We ran r²SCAN on the random-alloy phase of Co$_2$FeGa$_{0.5}$Si$_{0.5}$ (Fm$\bar{3}$m) and found that its average sphere-integrated spin moment magnitude per Co atom is 1.41 μ_B and its average sphere-integrated spin moment magnitude per Fe atom is 3.01 μ_B.
When a (100)-oriented surface of pyrite-type manganese ditelluride (a half-occupied layer of Mn termination above Te) is calculated with r2SCAN+rVV10, the work function Φ is 4.98 eV.
When the (100) surface of CsCl-type CoSi (Pm-3m) (ending in half a plane of Si over Co) is calculated with r²SCAN, the mean tensile surface stress (τ$_{11}$ + τ$_{22}$)/2 is 2.4 N/m.
We ran r²SCAN on diffusion of interstitial He in fcc gold (Fm$\bar{3}$m) (remark: The final single points moved r2SCAN's barrier by -0.08 eV, so it depends on the k-points, or on which electronic state a run finds) and found that its three-dimensional migration energy is 0.06 eV.
When Nb$_2$CrTe$_6$ (P$\bar{1}$) is calculated with r2SCAN+rVV10, the E$_{exfol}$ is 22.2 meV/Å^2, the energy per atom required to isolate a layer from the bulk is 88 meV per atom, the interlayer binding energy for an energetically more favourable stacking is 23.0 meV/Å^2, the monolayer density of states at the Fermi level is 0.30 per eV per atom and the work function of the layer is 5.01 eV.
We ran r²SCAN on a (110)-oriented surface of CdAg$_2$SiSe$_2$S$_2$ (C2) (a half-occupied layer of Cd termination above S, from the bulk band edges) and found that its EA is 4.45 eV.
We ran r²SCAN on a (10$\bar{1}$1)-oriented surface of Zn$_2$Ti Laves phase (a half-occupied layer of Zn termination above 2 Zn) and found that its mean tensile surface stress (τ$_{11}$ + τ$_{22}$)/2 is 1.7 N/m.
We ran r²SCAN on V at infinite dilution in fluorite-type cobalt disilicide (Fm$\bar{3}$m) (remark: it replaces Si) and found that its solution energy E$_{sol}$ at solute saturation is 0.73 eV and its solute misfit volume is 2.6 Å³ per solute atom.